amorphous Si<sub>3</sub>N<sub>4</sub> surface with 4.3 NH<sub>2</sub> nm⁻² and 4.3 NH nm⁻², reaction MoCl5 → MoCl5* (in which the surface's Si-N bond parts), A = 1.16 nm² per cell by r2SCAN+rVV10 (remark: not checked against measurements; its edge-sharing tetrahedra may be unusually reactive; one patch of a glass that a learned potential made; the slab has a lower form) -> reaction energy (from the separated reactants to the adsorbed products) -1.59 eV
an extra Mo atom in amorphous Ga2O3, mean over cells' lowest sites by PBEsol on r2SCAN geometries (remark: not checked against measurements; a learned potential made the glass; an electronic state is unsure) -> transition level above valence band (+4/+3) 1.27 eV
gas-phase reaction Mo(NtBu)2H(StBu) → Mo(NtBu)2 + tBuSH by ωB97M-V//PBE0-D3(BJ) (remark: not checked against measurements; a ground state's spin is unsure) -> reaction enthalpy at 298 K 286.6 kJ/mol, Gibbs energy of reaction at 298 K and 1 bar 228 kJ/mol, Gibbs energy of reaction at 500 K and 1 bar 184 kJ/mol, Gibbs energy of reaction at 700 K and 1 bar 142 kJ/mol
cleavage of the Si–O bond by aqueous H<sub>2</sub>F<sub>3</sub>⁻ in the Si(OH)<sub>2</sub>F-OSi(OH)<sub>3</sub> cluster model of SiO<sub>2</sub>, 3 extra explicit H2O, [etchant] = 1 M, associative pathway by PBE0-D3(BJ)/SMD//B3LYP-D4 (remark: this method missed its lab check) -> Gibbs energy barrier at 25 °C (largest rise from the reactants or any minimum reached first) 34.1 kJ/mol, log10 of the Eyring rate per bond in s⁻¹ (25 °C, 1 mol/L of etchant) 6.8
single Cu adatom at a close-packed step on Cu(100) with 50% Ta in the edge row, at every other site by RPBE (remark: the added element's arrangement is assumed) -> energy at the step's foot relative to the terrace -0.355 eV
InGaZnO<sub>4</sub> (IGZO) (P2/m), oxygen–indium divacancy (V<sub>O</sub>–V<sub>In</sub>), Ga and Zn ordered in rows, charge 0, spin 1/2, on the In site with 6 O at a mean 2.19 Å and the O site with 3 In and 1 Zn at a mean 2.12 Å, about Cs symmetry, nucleus: Ga with 5 O at 1.87 to 2.17 Å, 4.81 Å from the atom with the most spin, mean of 2 alike by DFT-HSE06 -> quadrupole coupling eQVzz/h of ⁶⁹Ga 8.62 MHz, field-gradient asymmetry η 0.55, net spin on the atom (in its Voronoi cell) 0.000 electrons
clean Ru(0001), reaction [C4H7O]* + Hf(MeCp)2Me(OMe) → Me* + [C4H7O]Hf(MeCp)2(OMe)* (Hf(MeCp)2Me(OMe) = methoxo(methyl)bis(methylcyclopentadienyl)hafnium) at a full inhibitor layer of butanal (bound by butanal → C4H7O* + ½ H2; 3.8 per nm²), 1.57 nm² periodic slab, gas held at 10 Pa by transition-state theory on optB88-vdW//r2SCAN+rVV10 (remark: not checked against measurements; a product has no bond to the surface, and might desorb; an unconfirmed saddle; with estimated vibrations) -> log10 of the reverse rate constant in s⁻¹ (250 °C) -4.6
Si<sub>28</sub>B<sub>6</sub>P<sub>4</sub>O<sub>75</sub> glass (a borophosphosilicate with Si, B and P in the atomic proportions 14:3:2), one H2O molecule, site of lowest insertion energy in one supercell, nearest atom of the unperturbed glass 1.93 Å from its center, tightest contact H–O 1.44 Å by r2SCAN+rVV10 (remark: not checked against measurements; the glass is a bond-switching model) -> solution energy (from the free gas, negative if bound) -0.73 eV, zero-point correction to the solution energy 0.15 eV
the gas-phase ligand exchange CoCl2 + AlH3 → CoHCl + AlH2Cl by CCSD(T)//ωB97X-D3(BJ) (remark: not checked against measurements) -> reaction enthalpy at 298 K -7.1 kJ/mol
SiGe:P (F-43m, N_P = 7.3×10²⁰ cm⁻³, 3.12% of Si sites), ordered alloy, periodic dopants in charge state q = 0, undoped lattice parameters from r2SCAN, w/o SOC by LAK on r2SCAN geometries (remark: not checked against measurements) -> band velocity relative to the undoped band's (corrected for the array's band folding, at the Fermi surface) 0.93, spectral weight kept by the unfolded band (at the Fermi surface) 77 %, share of the band on P (at the Fermi surface) 7.8 %, share of the band on the replaced atom before doping (at the Fermi surface) 1.5 %
gas-phase dissociative electron attachment e⁻ + IrMe(CO)2 → Ir(CO)2 + CH3⁻ by CCSD(T)//ωB97X-D3(BJ) (remark: not checked against measurements) -> thermochemical threshold energy at 0 K 2.31 eV
SiHF<sub>3</sub>(a) → SiHF<sub>2</sub>(a) + F(a) on the W(110) facet by RPBE//rev-vdW-DF2 (remark: not checked against measurements) -> reaction energy (each species adsorbed separately) -0.87 eV
diamond cubic Si (Fd-3m), C on Si's site next to interstitial H, charge +1, C3v symmetry by DFT-r2SCAN -> bond length C-H (at the defect, 64-site cell) 1.115 Å, net spin moment 0 μB
gaseous CrOBr3, name: tribromooxochromium by binary-encounter-Bethe (BEB) theory on Hartree-Fock orbitals with an ωB97M-V threshold (remark: not checked against measurements; its ionization threshold is unsure; Hartree-Fock's electronic state may differ from DFT's) -> electron-impact ionization rate coefficient (Maxwellian electrons, kT = 2 eV) 3e-16 m³/s, electron-impact ionization rate coefficient (Maxwellian electrons, kT = 3 eV) 2.8e-15 m³/s, electron-impact ionization rate coefficient (Maxwellian electrons, kT = 5 eV) 2e-14 m³/s, electron-impact ionization rate coefficient (Maxwellian electrons, kT = 10 eV) 1e-13 m³/s
AlCl3/anatase-TiO2(101), clean surface, adsorbed as the whole molecule, 0.86 per square nanometre by RPA+rSE@PBEsol//r2SCAN+rVV10 (remark: not checked against measurements; counts from the monomer, though the vapour can be largely dimers) -> adsorption energy (negative if bound) -2.92 eV
amorphous Al<sub>2</sub>O<sub>3</sub> surface with an OH density of 7.2 nm⁻², reaction C4H7O2* + H* → nPrCOOH at a full inhibitor layer of butanoic acid (bound by nPrCOOH + OH* → C4H7O2* + H2O; 4.5 per nm²), A = 1.11 nm² per cell by transition-state theory on HSE06-D3(BJ)//r2SCAN+rVV10 (remark: r2SCAN+rVV10 missed its lab check on layers' densities and losses; one patch of a glass that a learned potential made; other bonds change too; the slab has a lower form) -> Arrhenius activation energy of desorption of the gaseous product (250 °C) 1.15 eV, log10 of the rate constant of desorption of the gaseous product in s⁻¹ (250 °C) 7.9
an extra Sb atom in porous organosilicate glass (SiCOH) with two methyl groups to three Si, charge 0, mean over cells' lowest sites by DD-PBE0 on r2SCAN geometries (remark: not checked against measurements; the glass is a bond-switching model) -> solution energy (against a free Sb atom) -0.19 eV
amorphous ternary oxide containing indium and zinc in a mole ratio of 1 to 3, O atom (bonded to 1 In and 3 Zn; 3.01 Å from the defect) at an O vacancy (charge 0; the missing O was bonded to 2 In and 2 Zn; nearest metals In at 1.7 Å, Zn at 2.3 Å, In at 2.5 Å, Zn at 2.6 Å and Zn at 3.1 Å) by DFT-r2SCAN (remark: such values missed their lab check; a learned potential made the glass; it may ionize in a larger cell; includes a lasting rearrangement of the glass) -> quadrupole coupling C_Q of ¹⁷O 2.64 MHz, field-gradient asymmetry η 0.71
gaseous VCl, name: vanadium monochloride by ωB97M-V//ωB97X-D3(BJ) -> ground-state spin multiplicity 5
IrI2 adsorbed on Al/Ir-terminated IrAl(110) by rev-vdW-DF2 -> shortest bond from adsorbate Ir to surface Al 2.38 Å, shortest bond from adsorbate Ir to surface Ir 2.82 Å, shortest bond from adsorbate I to surface Ir 2.75 Å, Ir-I bond length within the adsorbate 2.59 Å
amorphous HfO2 with 6.7 OH per nm², reaction [C6H6N]* + Hf(MeCp)2Me(OMe) → Me* + [C6H6N]Hf(MeCp)2(OMe) (Hf(MeCp)2Me(OMe) = methoxo(methyl)bis(methylcyclopentadienyl)hafnium) at a full inhibitor layer of aniline (bound by aniline + OH* → C6H6N* + H2O; 4.2 per nm²), less one molecule per cell,, 1.19 nm² cell by rev-vdW-DF2//r2SCAN+rVV10 (remark: not checked against measurements; one patch of a glass that a learned potential made) -> transition-state energy (relative to the separated reactants) 1.64 eV, activation barrier (from the adsorbed state) 2.37 eV, reaction energy (from the separated reactants to the adsorbed products) -0.24 eV, reaction energy (from the separated reactants to the separated products) 0.64 eV
second transition state for HF-assisted hydrolysis of the Si–N bond in the silicon nitride cluster model Si(NHSiH<sub>3</sub>)<sub>2</sub>(OH)-NHSiH<sub>3</sub> in aqueous solution, 3 further explicit waters, etchant at 1 mol/L, associative path; at this point: Si-N breaks and H transfer by ωB97M-V/SMD//B3LYP-D4 -> Si-N Wiberg bond order (bond to the leaving group) 0.22, intrinsic atomic orbital charge on the central Si 1.79 e, intrinsic atomic orbital charge on the leaving N -0.97 e
protonolysis reaction Al(CH<sub>3</sub>)<sub>3</sub>(g) + HCOOH(g) → Al(HCOO)(CH<sub>3</sub>)<sub>2</sub>(g) + CH<sub>4</sub>(g) by r2SCAN-D4//ωB97X-D3(BJ) (remark: the same calculation in ωB97M-V missed its lab check on activation energies) -> activation enthalpy at 298 K (from separated reactants, singlet path) -95.2 kJ/mol
gas-phase reaction GaH2(NEtMe) → GaH2(NHMe) + C2H4 by ωB97M-V//PBE0-D3(BJ) (remark: not checked against measurements) -> activation enthalpy at 298 K (one step) 302.7 kJ/mol, Gibbs energy of activation at 298 K and 1 bar (one step) 302 kJ/mol, Gibbs energy of activation at 500 K and 1 bar (one step) 302 kJ/mol, Gibbs energy of activation at 700 K and 1 bar (one step) 302 kJ/mol